First-principles data

formula, symmetry, case, theory, remark, result
the gas-phase ligand exchange Ni(CH2CHCH2)Cp + Zn(C2H5)2 → Ni(C2H5)Cp + Zn(CH2CHCH2)(C2H5), -, -, ωB97X-D3(BJ), -, entropy of reaction at 298 K and 1 bar 16.1 J/(mol K); reaction zero-point energy change ΔE_ZPE -5.2 kJ mol⁻¹
a free-standing (100) film of 6 cation layers cut from β (C2/m) Ga2O3, -, "indexed on a 12.2 × 3.0 × 5.8 Å cell, 2×1 cell, with 2 HF taken up on each face per 35 Å² cell", r2SCAN+rVV10, not checked against measurements; sensitive to the arrangement of H, vacuum-level difference ΔE_vac between the two sides (absolute value) 0.01 eV; IP − IP_bare (each from the bulk valence band edge and averaged over both faces) 0.30 eV
hafnon (hafnium silicate), -, "As in an interstitial position, in the lowest form on its migration path", HSE06 hybrid DFT, a rival form or path lies close; not checked against measurements, "relaxation volume for q = -1, EF at the VBM 17.7 Å³; defect relaxation volume in charge state -1 at EF = E_CBM 13.8 Å³"
aqueous-phase scission of the gallium–nitrogen bond in Ga(OH)2(H2O)-NHGa(OH)2(H2O) (a molecular model for GaN) by the HF2⁻ ion, -, "3 further explicit waters, etchant at 1 mol/L, a path on which the metal first binds the new group", ωB97M-V/C-PCM//B3LYP-D4, "this method missed its lab check; includes the metal's uptake of water; the metal may hold too few waters; forms with a further bridge, which can be much lower, were left out", Gibbs free energy change from the separated reactants to the product complex at 25 °C -50.0 kJ mol⁻¹
gas-phase dissociation PMe2(iPr)⁺ → PMe2 + iPr⁺, -, -, ωB97M-V//ωB97X-D3(BJ), not checked against measurements, E_diss at 0 K 2.53 eV
amorphous In-Ga-Zn oxide (In:Ga:Zn = 3:2:1), -, "In atom (bonded to 6 O; 2.84 Å from the defect) at interstitial H (charge -1; as a hydroxyl; nearest metals Ga at 2.3 Å, Zn at 2.5 Å, Ga at 2.6 Å, In at 2.8 Å and In at 2.8 Å)", LAK on r2SCAN geometries, "such values missed their lab check, which had only other elements; a learned potential made the glass; metals trap two of the electrons, and in HSE06 such forms are almost never as stable as charge +1; includes a lasting rearrangement of the glass", indium-115 quadrupolar coupling C_Q 255 MHz
dissociation step *CH3OH → *CH3 + *OH on the (10-11) facet of Ru, -, -, harmonic transition-state theory on r2SCAN+rVV10//rev-vdW-DF2, the same calculation in rev-vdW-DF2 missed its lab check on barriers, "log10 kf(200 °C) in s⁻¹ -1.7; log10 kf(300 °C) in s⁻¹ 0.9; log10 kf(400 °C) in s⁻¹ 2.6; log10(k_rev/s⁻¹) at 300 °C, per site at unit coverages -13.2; common logarithm of the reaction probability per molecule striking the surface from the gas at 300 °C -7.1"
β-silicon nitride, P63/m, "vanadium on the Si site, charge -1, 2 unpaired electrons, no free-carrier scattering, averaged over directions", HSE06 (partly with r2SCAN force constants) + T-matrix and Boltzmann transport, the same calculation in r2SCAN missed its lab check on dopants that give free carriers; the defect's scattering is probably a little low; leaves out scattering by the defect's spin or reorientation; this method makes the pure crystal's conductivity far too high, "kL (300 K, defect conc. 1e17 cm⁻³) 204 W/(m·K); lattice thermal conductivity at 300 K for a defect concentration of 1 × 10¹⁸ cm⁻³ 198 W/(m·K); lattice thermal conductivity (LTC) with 1 × 10^19 defects/cm^3 at T = 300 K 164 W/(m·K); 300 K lattice thermal conductivity at a defect density of 1E20 cm-3 85.0 W/(m·K); lattice thermal conductivity at 300 K for a defect concentration of 1 × 10²¹ cm⁻³ 33.3 W/(m·K)"
gas-phase reaction Al(C2H5)2I → AlH(C2H5)I + C2H4, -, -, ωB97M-V//PBE0-D3(BJ), this method missed its lab check on main-group barriers, single-step activation enthalpy at 298 K 137.7 kJ mol⁻¹
"Li-substituted wurtzite Zn0.67Mg0.33O, 4.17% on cation sites, with 2.08% of O sites vacant to compensate", -, "stress-free, one quasi-random Zn30Mg16Li2O47 cell, single domain", DFT (PBEsol), the same calculation in r2SCAN+rVV10 missed its lab check, "piezoelectric tensor component d33 16.9 pm/V; piezoelectric tensor component d31 -7.6 pm/V; piezoelectric tensor component d15 -11.4 pm/V; substrate-clamped piezoelectric response d33,f along c 8.38 pm/V"
gas-phase reaction Ni(CO)3(py) → Ni(CO)3 + pyridine, -, py: pyridine, a collision-limit estimate on r2SCAN-D4//PBE0-D3(BJ), not checked against measurements, "log10 k∞ (s⁻¹), upper bound, 200 °C 7.3; log10 k∞ (s⁻¹), upper bound, 300 °C 9.1; log10 k∞ (s⁻¹), upper bound, 400 °C 10.4"
Sc + Tc system (two neutral atoms in free space), -, "lowest electronic state found, head-on collision, by centre-of-mass energy", scalar-relativistic CCSD(T), "not checked against measurements; less sure, as one determinant describes the pair poorly", distance of closest approach at 1 eV 1.629 angstrom
pristine rhodium (111) substrate, -, "intact adsorbed HBr, coverage 1.01 per nm²", r2SCAN on r2SCAN+rVV10 geometries, "at best metastable, as a reacted form is lower", electron work function (EWF) with adsorbate 4.59 eV
the gas-phase dissociation NHiPr → NiPr + H, -, parent molecule: isopropylaminyl radical, PBE0-D3(BJ)//ωB97X-D3(BJ), not checked against measurements, D_0 3.55 eV
gaseous Si(SH)3, -, name: tris(sulfanyl)silicon, B2GP-PLYP-D3(BJ)//ωB97X-D3(BJ), not checked against measurements, IE_v 7.69 eV; adiabatic ionization potential 6.64 eV; EA_v 1.35 eV; EA (adiabatic) 2.21 eV; VDE of the anion 3.06 eV
a-InGaO (In:Ga = 3:1), -, "O atom (neighbours In at 2.04 Å (which has 5 O), In at 2.13 Å (6 O), In at 2.14 Å (6 O), Ga at 2.34 Å (4 O); 2.54 Å from the defect) at an O vacancy holding two H (charge 0; as two H on metals; the missing O was bonded to 1 In and 2 Ga; nearest metals Ga at 1.9 Å, Ga at 2.0 Å, In at 2.3 Å, In at 3.2 Å and Ga at 3.2 Å)", HSE06 on r2SCAN geometries, such values missed their lab check; a learned potential made the glass, ¹⁷O quadrupole coupling constant (C_Q) 2.40 MHz; ηQ 0.31